First-principles data

| Crystal | Symmetry | Case | Functional | Remark | Electron band mass [mₑ] | expt. |
|---|---|---|---|---|---|---|
| ordered Ba$_{0.5}$Sr$_{0.5}$TiO$_{3}$ | P4/mmm | - | PBEsol+U | - | 0.60 | - |
| wolframite-type MgWO4 | P2/c | +1.5% uniaxial strain along [100], other dimensions held | PBEsol | - | 2.31 | - |
| Rb2Ge2Se5 | P21/c | on the lattice of K2Ge2Se5 | vdW-DF-C09 | - | 0.32 | - |
| cadmium sulfide | P3m1 | - | r2SCAN | - | 0.15 | CdS (phase not stated): electron mass 0.21 m_e (weighted average over directions) |
| CdZn4O5 | Immm | +1.5% uniaxial strain along [010] | PBEsol | doubtful: the gap is so narrow that the bands may be inverted | 0.15 | - |
| Ga$_{2}$Se$_{2}$Te | I4$_{1}$md | (001) plane strained biaxially by +1.5%, remaining dimensions unchanged | LDA | - | 0.35 | - |
| scandium oxyfluoride | Pmmn | - | rev-vdW-DF2 | doubtful | 1.83 | - |
| LiAgIn2Se4 | I-4 | -1% biaxial strain in the (100) plane | AM05 | - | 0.13 | - |
| CaMgZn2Se4 | Imm2 | - | LDA | - | 0.15 | - |
| ordered Hg$_{0.25}$Mg$_{0.75}$Se$_{0.5}$Te$_{0.5}$ | R3m | - | AK13 | - | 0.28 | - |
| C4H8N10O8 | P-1 | +1.5% biaxial strain in the (001) plane | rVV10 | doubtful | 4.90 | - |
| Ba2SiO4 | P21/m | -3.6% biaxial strain in the (100) plane | LDA | - | 0.45 | - |
| C$_{2}$H$_{9}$N$_{5}$S$_{7}$ | P$\bar{1}$ | - | HSE06+D3(BJ) | - | 2.85 | - |
| PbReF$_{6}$ | R$\bar{3}$ | - | vdW-DF | - | 2.27 | - |
| Ag2BeGeS4 | I-42m | - | LDA | - | 0.16 | - |
| bismuth antimonate | I4$_{1}$/amd | - | HSE06 | doubtful | 1.11 | - |
| C$_{34}$H$_{20}$F$_{4}$O$_{2}$ | P$\bar{1}$ | under 4.5 GPa | r²SCAN+rVV10 | doubtful | 1.98 | - |
| Tl$_{2}$TeS$_{4}$ | C2/m | - | PBEsol+D3(BJ) | - | 0.30 | - |
| Fr$_{2}$HfCl$_{6}$ | P$\bar{3}$m1 | - | SG4 | - | 2.11 | - |
| Na2SnBrI3 | I4mm | at 6 GPa | PBEsol | doubtful: the k-mesh, or the interpolation on it, may be too coarse | 0.17 | - |
| W2S3Te | - | sheet | r²SCAN+rVV10 | - | 0.44 | - |
| Li2MgBr4 | Cmmm | - | PBEsol | - | 0.30 | - |
| tellurium tetraiodide | I4$_{1}$/amd | - | rev-vdW-DF2 | - | 1.05 | - |
| HfW$_{2}$Se$_{8}$ | P$\bar{3}$m1 | - | HSEsol | - | 0.56 | - |